r2SCAN (VASP) predicts that Li on Al's site at the intrinsic stacking fault on (111) in Al (space group Fm-3m) (remark: not checked against measurements) has a segregation energy at the site closest to the fault plane (negative = bound) of -0.024 eV. scalar-relativistic CCSD(T) gives an isolated Tl⁰–Pb⁰ atom pair (lowest electronic state found, classical scattering by the repulsive part of the potential, by centre-of-mass energy) (remark: not checked against measurements) a transport cross-section σtr at E = 100 eV of 6.34 Å² and a transport cross-section σtr at E = 300 eV of 4.26 Å². r2SCAN ΔSCF on r2SCAN+rVV10 geometries gives a Cl atom (in Cl2HSi; bonded to Si; one of 2 alike) of reacted SiHCl3 (split into Cl2FHSi (with F from the slab, with no bond to the surface) and Cl (on Si)) on F-terminated Si(100)-(2×1) (one F per dimer atom) (coverage 0.85 per nm²) (remark: its lab check passed, but had no case like this; other products may be lower) a Cl 2p3/2 core-level binding energy (CLBE, from the surface's pre-adsorption vacuum level, aligned to one measured peak) of 205.89 eV. PBEsol gives Sc-doped wurtzite GaN with Sc on 37.5% of cation sites (stress-free, one quasi-random Ga30Sc18N48 cell) (remark: not checked against measurements) a vL along c at constant D of 6.81 km/s.